First-principles data

a (110)-oriented Au4Si surface (C222_1) (14.0 Å thin film) was studied in mBEEF, where its work function φ equals 5.19 eV.
Ge substituting for Ga in PdNiGa (P4/nmm) (1 in 8) was studied in PBEsol, where its energy of substitution equals -0.25 eV.
Within SevenNet-l3i5 (machine-learned potential), silver replacing gold (AgAu) (next to 2 Si) in Ba2Au3Si (Pmm2) (1 out of 12) is found to have an energy of substitution of 0.85 eV.
Within HSE03, platinum replacing nickel (PtNi) (12-fold site) in Ni4GeSi (P4mm) (1 out of 16) is found to have a DOS within ~0.4 eV of E_F of 0.209 states/eV per atom.
Within mTASK, Zn substituting for In in delafossite CuInO2 (R-3m) (1 in 7) is found to have a net spin magnetisation per cell of 1 μ_B and a maximum local spin moment of 0.145 μ_B.
Within LDA, gold replacing niobium (AuNb) in LiNbO2 (lithium niobite) (P6_3/mmc) (1 out of 8) (remark: doubtful: it includes the strain energy of another functional's geometry) is found to have an energy of substitution of 8.05 eV.
A neutral silicon-on-germanium antisite (SiGe) in Si5CGe4 (I-4) (40-atom supercell) was studied in r²SCAN, where its mean outward relaxation of the nearest neighbours around the defect equals -0.032 angstrom and its largest host-atom relaxation distance equals 0.035 angstrom.
Rh2In5 (C2/m) was studied in HSE06 (remark: doubtful: it includes the strain energy of another functional's geometry), where its formation energy per atom equals -0.44 eV/atom.
Tellurium replacing selenium (TeSe) (site 1 of 2) in a sheet of ZrSe2I2 (1 out of 12) was studied in SCAN+rVV10 (remark: doubtful), where its electron affinity χ equals 4.46 eV.
In the lab, undoped CaTiO3 (Pnma) shows a band gap of 3.6 eV (approximate). Within r2SCANh, arsenic replacing oxygen (AsO) (4-fold site) in CaTiO3 (calcium titanate) (Imma) (1 out of 24) is found to have a calculated largest gap near E_F of 1.495 eV, a calculated HOMO-LUMO energy gap ΔE_HL of 1.495 eV, a net spin magnetisation per cell of 1 μ_B and a maximum local spin moment of 0.386 μ_B.
Within vdW-DF-cx, a neutral vacant titanium site (VTi) (next to 1 Ir, 4 Rh and 9 Ti) in Ti4IrRh (P4/mmm) (24-atom supercell, referenced to the pure elements) (remark: doubtful: it includes the strain energy of another functional's geometry) is found to have a formation energy E_f of 3.68 eV.
Sodium replacing strontium (NaSr) (next to 8 Ag and 4 Zn) in Sr2Ag3Zn (Fmmm) (1 out of 12) was studied in HSE06, where its DOS within ~0.4 eV of E_F equals 0.419 states/eV per atom.
Within PBEsol, iron replacing copper (FeCu) (site 1 of 6) in Co2NiCu3 (P3m1) (x_Fe = 16.7%) (remark: doubtful: the cells may be in different spin or electronic states, so their differences needn't come from the stated change) is found to have a spin polarisation in the vicinity of the Fermi level of -39.67 % and a net spin magnetisation per cell of 8.867 μ_B.
Bi4STe2Se3 (Cm) was studied in HSE06+D3, where its formation energy referenced to the Cm phases of Bi4STe5 and Bi4SSe5 equals 12.11 meV/atom.
Within SevenNet-0 (machine-learned potential), a (110)-oriented surface of CdF2 (cadmium fluoride) (P4_2/mnm) (10.8 Å thin film) is found to have an E_surf of 0.38 J m⁻².
Within PET-OMat-S (machine-learned potential), a neutral Pd-on-Cu antisite (site 1 of 4) in Sc3PdCu8 (P3m1) (36-atom cell, from the pure elements) is found to have a formation energy E_f of -0.82 eV.
Within MACE-MPA-0 (machine-learned potential), SnSiO4 (P6_3mc) (remark: doubtful: the cell and its end members may not have kept one structure) is found to have a formation energy referenced to the P63/mmc phases of SiO2 and SnO2 of 36.65 meV/atom.
A (001)-oriented surface of Ca2SiO4 (dicalcium silicate) (C2/c) (8.9 Å thin film) was studied in HISS, where its calculated direct band gap equals 6.294 eV.
a (100)-oriented Ti5ZnGa2 surface (I4/mmm) (9.9 Å thin film) was studied in PBEsol, where its DOS within ~0.2 eV of E_F equals 1.175 states/eV per atom.
Within LDA, Sr2AlGeAs (P2_1/m) (remark: doubtful: it includes the strain energy of another functional's geometry) is found to have a formation energy per atom of -0.70 eV/atom.
a (001)-oriented Sc3Se surface (Cmcm) (12.7 Å thin film) was studied in r²SCAN, where its work function φ equals 3.16 eV.
Cu substituting for Sn in SnGe5SeTe5 (P1) (1 in 4) was studied in HSE06, where its calculated largest gap near E_F equals 0.637 eV and its calculated HOMO-LUMO energy gap ΔE_HL equals 0.000 eV.
Within r²SCAN, HfTi3Ge2Si6 (C2) is found to have a cell length a of 4.906 angstrom, a unit-cell edge length b of 8.437 angstrom and a c-axis length of 8.674 angstrom.
Within r2SCAN+SOC, TaRuRh2 (P4/mmm) is found to have a DOS within ~0.4 eV of E_F of 0.732 states/eV per atom.
Within HSE06+D3(BJ), a neutral vacant hafnium site (VHf) (site 2 of 4) in Hf4ZrSe5Te5 (P3m1) (45-atom supercell, referenced to the pure elements) (remark: doubtful: it includes the strain energy of another functional's geometry) is found to have a formation energy E_f of 5.56 eV.
Platinum replacing silver (PtAg) in La2AgCu3Al4 (P-4m2) (1 out of 4) was studied in OFR2, where its DOS within ~0.4 eV of E_F equals 0.627 states/eV per atom.
A two-dimensional (2D) nanosheet of InGa3Te2Se2 (Cm) (2-layer-thick film) was studied in MS0 (remark: doubtful), where its VBM depth below vacuum equals 5.41 eV.
The (010) surface of Ti3CN2 (Cmcm) (12.7 Å film) was studied in N12, where its DOS within ~0.2 eV of E_F equals 0.386 states/eV per atom.
Within PET-MAD-S 1.6 (machine-learned potential), a (11-20)-oriented MgCd3STe3 surface (P3m1) (11.1 Å thin film) is found to have an E_surf of 0.21 J m⁻².
Within HSE06, a (010)-oriented film of Nb3Ru (around 9 Å thick, {110} surface in the parent cubic setting, substitutional Mo on the outermost Nb sites) is found to have a work function φ of 4.53 eV.
A neutral phosphorus-on-aluminum antisite (PAl) (site 4 of 4) in In2Al4P5Sb (Cm) (36-atom supercell) was studied in HSE06, where its calculated largest gap near E_F equals 0.706 eV and its calculated HOMO-LUMO energy gap ΔE_HL equals 0.706 eV.
Within HSE06, a neutral vacant aluminum site (VAl) (site 2 of 3) in InGaAl3N5 (Imm2) (50-atom supercell) is found to have a calculated largest gap near E_F of 1.223 eV, a calculated HOMO-LUMO energy gap ΔE_HL of 1.223 eV, a net spin magnetisation per cell of 3 μ_B and a maximum local spin moment of 0.564 μ_B.